Hg1 K2 Se4 Si1 (I-42m, no. 121), in the unit cell of K2HgGeSe4 | HSE06 | calculated bandgap: 2.68 eV
Ag1 Po2 Y1 (Fd-3m, no. 227) | PBEsol | calculated bandgap: 0.42 eV
ordered Ba0.375Sr0.625TiO3 (P4/mmm, no. 123), biaxially strained by +3% in the (110) plane | TPSS | calculated Eg^dir: 1.856 eV
Zr7Mo (I4/mmm) | vdW-DF-C09 | density of electronic states g(E) within roughly 0.2 eV on either side of the Fermi level: 1.592 states/eV per atom
Ag4 Cu3 (I4/mmm, no. 139) | HSE06 | calculated bandgap: 0.00 eV
NbV7B8 (C2), +2% biaxial strain in the (001) plane | PBEsol | density of electronic states g(E) within roughly 0.4 eV on either side of the Fermi level: 0.374 states/eV per atom | E(ε) − E(0): 15.78 meV per atom | direction-averaged in-plane stress σip (positive for tension): 13.11 GPa
ordered Cu2Hf0.5Zr0.5Se3 (Pm, no. 6), under uniaxial strain of +1.6% in the [010] direction | vdW-DF-cx | calculated bandgap: 0.45 eV
C8H6Se2 (P21/c, no. 14), pressure: 6 GPa | HSE06+D3(BJ) | mean atomic volume: 9.4 Å³ per atom
Co4 Nb5 W1 (P4/mmm, no. 123), under uniaxial strain of +0.75% in the [001] direction | SOGGA | density of electronic states g(E) within roughly 0.2 eV on either side of the Fermi level: 1.137 states/eV per atom | E(ε) − E(0): 0.614 meV per atom | stress along the uniaxial loading direction (positive for tension): 1.918 GPa
Mg2Pt9Pd (P4/mmm) | PBEsol | single-crystal elastic constant C33: 315.5 GPa | single-crystal elastic constant C44: 113.2 GPa | Poisson's ratio νH in the Hill approximation: 0.328 | polycrystalline longitudinal elastic wave velocity vl: 4.443 km/s | transverse sound velocity vt of the polycrystalline aggregate: 2.247 km/s | elastic Debye temperature θD: 304.7 K
Bi1 Lu1 O4 (I41/amd, no. 141) | PBEsol | E_form: -1.88 eV atom⁻¹
Al4 Mo3 (I4/mmm, no. 139), in the unit cell of Cr3Al4 | r2SCAN | density of electronic states g(E) within roughly 0.2 eV on either side of the Fermi level: 0.582 states/eV per atom
Bi2 Fe1 La6 (P-62m, no. 189) | PBEsol+DMFT | maximum long-time d-shell magnetic moment in the paramagnetic phase: 0.775 Bohr magnetons | largest instantaneous d-shell magnetic moment: 1.996 Bohr magnetons | quasiparticle mass enhancement: 1.160
ordered AgGaS1.5Te0.25Se0.25 (P1, no. 1) | MS0 | hole eff. mass (directional harmonic avg.): 0.449 mₑ
Al2 La1 O6 Y1 (P4/mmm, no. 123) | PBEsol | calculated bandgap: 3.09 eV
In1 Mn5 (Cmmm, no. 65), [010] axis strained by +2%, remaining dimensions unchanged | MACE-MPA-0 (machine-learned potential) | E(ε) − E(0): 2.706 meV per atom | stress along the uniaxial loading direction (positive for tension): 3.205 GPa
Gd3 P4 Si2 (C2/c, no. 15) | PBE+U | net magnetization: 2.43 μ_B/atom
C1 Hf1 Mn1 (P-62m, no. 189) | TM | density of electronic states g(E) within roughly 0.2 eV on either side of the Fermi level: 0.469 states/eV per atom
Hf1 Ta2 W8 (C2/m, no. 12) | HSE06 | calculated bandgap: 0.00 eV
Cl4 Pb1 Rb2 (C2/m, no. 12) | HSE06 (remark: doubtful: it relaxed to a cell whose proportions differ from the given one's by over 8%) | calculated Eg^dir: 4.470 eV
B1 In6 Sb7 (R3, no. 146) | PBEsol+D3(BJ) (remark: doubtful: it includes the strain energy of another functional's geometry) | E_form: 0.11 eV atom⁻¹
Cr1 Mn1 Ta2 (Fm-3m, no. 225) | SCAN | density of electronic states g(E) within roughly 0.2 eV on either side of the Fermi level: 0.795 states/eV per atom | average electron speed at the Fermi level: 4.066 10⁵ m/s
CuMoFe2Pt4 (P4/mmm), +1.5% biaxial strain in the (001) plane | HSE06 | mean atomic volume: 14.5 Å³ per atom
Hf1 S4 Se2 Sn2 (C2/m, no. 12) | PET-MAD-S 1.6+D3(BJ) (machine-learned potential) (remark: without LO-TO splitting) | highest phonon wavenumber at q = 0 (without LO–TO splitting): 335 cm-1
C26H17I2NO4 (P-1) | rVV10 | Hill shear modulus: 2.89 GPa | Young's modulus (Voigt–Reuss–Hill average): 7.99 GPa | Poisson's ratio νH in the Hill approximation: 0.380
ordered Cd0.25Hg0.25Zn0.5Se (Pm, no. 6) | evGW@r²SCAN | calculated bandgap: 1.45 eV
Ga1 Pd2 Sb1 Ti2 (Ama2, no. 40), pressure: 10 GPa | B3PW91 | calculated Eg^dir: 1.412 eV
L21 TiCu2Al, biaxially strained by +1.2% in the (111) plane | TM | density of electronic states g(E) within roughly 0.2 eV on either side of the Fermi level: 0.428 states/eV per atom | average electron speed at the Fermi level: 4.951 10⁵ m/s
Co1 Ir2 Nb1 (Ama2, no. 40) | SevenNet-0 (machine-learned potential) (remark: without LO-TO splitting) | highest phonon wavenumber at q = 0 (without LO–TO splitting): 182 cm-1
β-WB (Cmcm), -1.6% uniaxial strain along [010] | r2SCAN | density of electronic states g(E) within roughly 0.2 eV on either side of the Fermi level: 0.361 states/eV per atom | average electron speed at the Fermi level: 7.007 10⁵ m/s | E(ε) − E(0): 3.467 meV per atom | stress along the uniaxial loading direction (positive for tension): -7.212 GPa
Co4 Mn1 Ni4 (I4/mmm, no. 139) | MACE-MPA-0 (machine-learned potential) | Hill shear modulus: 93.37 GPa | Young's modulus (Voigt–Reuss–Hill average): 238.5 GPa | single-crystal elastic constant C11: 326.9 GPa | single-crystal elastic constant C12: 69.51 GPa | single-crystal elastic constant C13: 138.6 GPa | single-crystal elastic constant C33: 258.1 GPa
Cd3 Pb1 Te4 (R3m, no. 160) | PET-OMAD-S (machine-learned potential) | E_form: -0.30 eV atom⁻¹